{"formula": "B2 W0.5Mo0.5", "xc": "LDA (VWN)", "electronic density of states near the Fermi level (within about 0.4 eV) [states/eV per atom]": 0.559}